HSE06+D3 gives Sr3Ga3TaSi2O14 [P321] an ε_inf of 3.12.